Calculated properties

Compound & Symmetry & Theory & Result \\
\hline
rhombohedral GaI$_{2}$ (gallium diiodide) & R3c & r2SCAN with spin–orbit coupling & valence-band spin-splitting energy 0.00 meV; α (VB spin splitting) 0.10 eV Å; conduction-band spin splitting Δ$_{c}$ 1 meV \\
CsV2AsO8 & P-3 & r2SCAN with spin–orbit coupling & valence-band spin-splitting energy 0.00 meV; α (VB spin splitting) 0.00 eV Å; conduction-band spin splitting Δ$_{c}$ 0.00 meV; spin-splitting parameter α of the conduction band 0.00 eV Å \\